Computed values

At the binary-encounter-Bethe (BEB) theory on Hartree-Fock orbitals with an ωB97M-V threshold level, gaseous GaI3 (name: gallium triiodide) (remark: this method missed its lab check) shows a maximum total EI cross section of 17.7 Å².
At the binary-encounter-Bethe (BEB) theory on G0W0 levels//ωB97X-D3(BJ) level, gaseous ZnCl2(CO) (name: carbonyldichlorozinc) (remark: this method missed its lab check) shows a maximum total EI cross section of 12.2 Å².
According to binary-encounter-Bethe (BEB) theory on G0W0 levels//ωB97X-D3(BJ), gaseous MoO2FCl (name: chlorofluorodioxomolybdenum) (remark: not checked against measurements) has a maximum total EI cross section of 11.0 Å² and an electron energy at the ionization cross section maximum of 93 eV.
According to binary-encounter-Bethe (BEB) theory on G0W0 levels//ωB97X-D3(BJ), gaseous AuCl(PF3) (name: chloro(trifluorophosphine)gold) (remark: not checked against measurements) has a maximum total EI cross section of 15.1 Å² and an electron energy at the ionization cross section maximum of 86 eV.